Calculated properties

We ran DD-r2SCAN on Si-site B complexed with H in an interstitial position in alpha-quartz silicon dioxide (P3_221) (net spin moment: 1 μB for charge +1, 0 μB for charge 0) (remark: one vibration describes it poorly; such values missed their lab check) and found that its Huang Rhys factor (charge +1, from the geometry of charge 0) is 35, its effective phonon energy (charge +1, along the +1/0 configuration coordinate) is 41 meV, its Huang Rhys factor (charge 0, from the geometry of charge +1) is 63, its effective phonon energy (charge 0, along the +1/0 configuration coordinate) is 33 meV and its emission width at 0 K (electron capture at charge +1) is 0.63 eV.